Calculated properties

Mg4Hf4SbAs3 (Amm2)
functional: HSE06
theoretical energy band gap: 0.00 eV

tetragonal Rb2K2OBr2(001) slab (I4/mmm), 8.6 Å thick film
functional: HSE06
mean nearest-neighbour distance: 2.888 Å
film thickness (nucleus to nucleus): 5.278 Å
minimum atomic pair distance r_min: 2.608 Å

VMo (P4/nmm)
functional: MACE-MPA-0 (machine-learned potential)
lowest zone-center optical phonon frequency (negative if imaginary): 157.1 cm-1

monoclinic BaCuCoF6(100) slab (C2), 5.6 Å thick film
functional: PBEsol
theoretical energy band gap: 0.15 eV

monoclinic CaWO4(010) slab (P2/c), 5.8 Å thick film
functional: HSE06
specific surface energy: 0.26 J/m²

AgBO2 (C2/c), (001) surface, 9.5 Å film
functional: r2SCAN
CBM depth below vacuum: 4.32 eV

orthorhombic Mg6Pd5Sn (Immm)
functional: HISS
theoretical energy band gap: 0.00 eV

SrCaNI (P63mc), neutral I vacancy, 32-atom cell, from the pure elements
functional: PBEsol+D3(BJ)
remark: doubtful: it includes the strain energy of another functional's geometry
ΔE_f: 4.24 eV